Calculated properties

| Formula | System | Functional | Remark | Isotropic 57Fe hyperfine parameter at the most spin-polarized atom in charge state 0 [MHz] |
|---|---|---|---|---|
| Fe on Ga's site with added H near the interface of Si3N4 on the polar faces of GaN | 3.2 Å into the GaN from interface 1, the Ga face, (0001), of GaN against Si3N4 | DFT-HSE06 | one site in one model; its depth differs with its charge; this method missed its lab check | -24.1 |